Formula; Symmetry; Case; Method; Remark; E_surf [J/m²]
GST-124 (10-11) surface; R-3m; 7.3 Å slab; DFT (PBEsol); -; 0.35
disilver selenide (100) surface; P2₁2₁2₁; 9.0 Å slab; CHGNet 0.3.0+D3(BJ) (machine-learned potential); -; 0.63
cubic dimagnesium stannide (111) surface; -; 15.6 Å slab; SevenNet-l3i5 (machine-learned potential); -; 0.36
rock-salt barium monoselenide (110) surface; Fm-3m; 11.6 Å slab; r2SCAN meta-GGA; -; 0.69
ordered Sc₀.₅Al₀.₅N (11-20) surface; R-3m; 4.6 Å slab; SCAN; doubtful: it includes the strain energy of another functional's geometry; 3.19
Ta2VC3; Immm; (001) surface, 9.2 Å film; PET-OMat-S (machine-learned potential); -; 2.95
C14 Mg₂Y (10-10) surface; P6₃/mmc; 15.6 Å slab; PET-MAD-S 1.6 (machine-learned potential); -; 0.99
SrCu2O3; Pmmn; (100) surface, 8.0 Å film; DFT (PBE); -; 0.71
ordered Sc₀.₈In₀.₂N (100) surface; C2/m; 13.8 Å slab; PET-OMat-S (machine-learned potential); -; 2.90
Mg4ZnO5; I4/mmm; (110) surface, 4.2 Å film; revPBE+D3(BJ); doubtful: it includes the strain energy of another functional's geometry; 1.60
PdTeSe; P3m1; (11-20) surface, 4.0 Å film; SevenNet-l3i5 (machine-learned potential); -; 0.19
L10 NiZn (110) surface; P4/mmm; 7.7 Å slab; SevenNet-l3i5 (machine-learned potential); -; 1.44
ZrSi2; Cmcm; (001) surface, 3.7 Å film; AM05; doubtful: it includes the strain energy of another functional's geometry; 1.82
Li₂Si (11-20) surface; R-3m; 8.6 Å slab; DFT (PBEsol); -; 0.65
ordered Ta₀.₅Nb₀.₅C (11-20) surface; P-6m2; 5.5 Å slab; BLYP; doubtful: it includes the strain energy of another functional's geometry; 1.79
rutile CrO2; P42/mnm; (001) surface, 5.8 Å film; DFT (PBEsol); -; 1.42